Computed values

IrAl [Pm-3m], vacancy-assisted W migration, occupying the Ir lattice site, associated with a missing Ir atom; optB86b-vdW on r2SCAN geometries (remark: not checked against measurements; a structure wasn't relaxed in its final electronic state; an upper bound; activation energies built on it missed their lab check); barrier to long-range 3D migration: 4.55 eV; highest transition-state energy among the impurity hops, referenced to the ground-state impurity–vacancy complex: 4.29 eV
molybdenum hemicarbide [Pbcn], vacancy-assisted Mg migration, substituting for Mo, with an Mo vacancy partner, cell setting a < c < b; RPBE on r2SCAN geometries (remark: not checked against measurements; activation energies built on it missed their lab check); barrier to migration parallel to the (010) plane: 2.79 eV; upper limit on the migration energy for diffusion in all three dimensions: 2.97 eV; highest transition-state energy among the impurity hops, referenced to the ground-state impurity–vacancy complex: 1.03 eV